First-principles data

Q: What does PET-MAD-S 1.6+D3(BJ) (machine-learned potential) give for 4H-carborundum (P63mc starting geometry (form 2))?
A: The energy relative to the R3m structure is 2.38 meV/atom.